Simulation summary

* amorphous SiO2 with 4.1 F per nm², ligand transfer F* + In(CH3)3 → CH3* + InF(CH3)2, which hands CH3 to a top Si atom (originally bonded to 3 O and 1 F), 1.45 nm² cell: transition-state theory on RPBE//r2SCAN+rVV10 (remark: r2SCAN+rVV10 missed its lab check on barriers; one patch of a glass that a learned potential made; the surface is metastable, as it has a lower form) log10 of the rate of crossing the barrier in s⁻¹ (from the gas at 1 Torr, per free site, 150 °C) -19.3, log10 of the rate of crossing the barrier in s⁻¹ (from the gas at 1 Torr, per free site, 250 °C) -15.7, log10 of the rate of crossing the barrier in s⁻¹ (from the gas at 1 Torr, per free site, 350 °C) -13.2
* Cl-passivated Ge(001)-(2×1), reaction SiH2Cl2(g) + Cl* → H* + SiHCl3(g) (exchange with a surface group; the two bonds swap partners) at a surface Ge atom, 2.56 nm² slab cell: transition-state theory on RPBE//r2SCAN+rVV10 (remark: not checked against measurements) log10 of the rate of crossing the barrier in s⁻¹ (from the gas at 1 Torr, per free site, 300 °C) -17.9, log10 of the rate of crossing the barrier in s⁻¹ (from the gas at 1 Torr, per free site, 400 °C) -15.0, log10 of the rate of crossing the barrier in s⁻¹ (from the gas at 1 Torr, per free site, 500 °C) -12.9